{"compound": "Be2Cd3STe4", "space_group": "Cm", "system": "[010]–[100] shear strain: +4.5%", "method": "HISS", "conduction-band effective mass [m_0]": 0.18}
{"compound": "BiFeO3", "space_group": "P4mm", "system": "-1.5% uniaxial strain along [100]", "method": "r²SCAN+rVV10", "conduction-band effective mass [m_0]": 1.65}
{"compound": "HgMgTe3Zn", "space_group": "Imm2", "method": "DFT-LDA", "conduction-band effective mass [m_0]": 0.07}
{"compound": "Bi4S7Sn", "space_group": "Cm", "system": "[100] axis strained uniaxially by -4.5%", "method": "r²SCAN", "conduction-band effective mass [m_0]": 0.23}
{"compound": "α-N", "space_group": "Pa-3", "system": "under an applied pressure of 0.5 GPa", "method": "HSE06+D3", "remark": "doubtful: the pseudopotential, basis or grid may have caused an error", "conduction-band effective mass [m_0]": 1.45}
{"compound": "ScSiTe3", "space_group": "P-31m", "method": "r²SCAN+D3(BJ)+SOC", "conduction-band effective mass [m_0]": 0.52}
{"compound": "C4H11NO2", "space_group": "P21/c", "system": "at 4.5 GPa", "method": "r²SCAN-L", "remark": "doubtful", "conduction-band effective mass [m_0]": 1.18}
{"compound": "Br4Ge", "space_group": "I-42m", "system": "under an applied pressure of 6 GPa", "method": "HSE06+D3", "conduction-band effective mass [m_0]": 0.63}
{"compound": "3R delafossite CuO2Y", "system": "(0001) biaxial strain, ε∥ = +3%, ε⊥ = 0", "method": "HSE", "conduction-band effective mass [m_0]": 0.71}
{"compound": "As2CsMg3PZn", "space_group": "Pmm2", "method": "r²SCAN+rVV10", "conduction-band effective mass [m_0]": 0.29}
{"compound": "Pb5S2SeTe2", "space_group": "I4mm", "system": "+0.8% biaxial strain in the (110) plane", "method": "r²SCAN", "conduction-band effective mass [m_0]": 1.15}
{"compound": "Pb4MnSe4Te", "space_group": "I-4", "method": "r²SCAN", "conduction-band effective mass [m_0]": 0.27}